Calculated properties

Formula & Symmetry & Case & measured & Method & Result \\
\hline
tin dioxide (SnO2) & P6222 & - & SnO2 (cassiterite, P42/mnm): density = 6.9 g/cm³ (specific gravity) & PBEsol & cell length a 5.978 Å; c-axis lattice parameter 6.577 Å; volumetric mass density 3.688 g/cc; mean nearest-neighbour distance 1.933 Å; closest interatomic contact involving tin 1.933 Å \\
NbTa2VN4 & P3m1 & at 1.5 GPa & - & r2SCAN & cell length a 3.111 Å; c-axis lattice parameter 11.75 Å; volumetric mass density 9.471 g/cc; mean nearest-neighbour distance 1.933 Å; shortest Nb–neighbor distance in the first coordination shell 1.980 Å; largest Nb–ligand distance in the first coordination shell 2.114 Å \\
Ti3ZnLa2O10 & I-4m2 & +0.5% biaxial strain in the (001) plane & - & PBE & cell length a 3.860 Å; c-axis lattice parameter 27.20 Å; volumetric mass density 5.299 g/cc; mean nearest-neighbour distance 1.992 Å; shortest La–neighbor distance in the first coordination shell 2.507 Å; largest La–ligand distance in the first coordination shell 2.925 Å \\
PdNiSi2 & Pmn21 & +0.5% biaxial strain in the (100) plane & - & PBE & cell length a 3.390 Å; b lattice parameter 5.467 Å; c-axis lattice parameter 5.955 Å; volumetric mass density 6.659 g/cc; mean nearest-neighbour distance 2.361 Å; shortest Si–neighbor distance in the first coordination shell 2.361 Å \\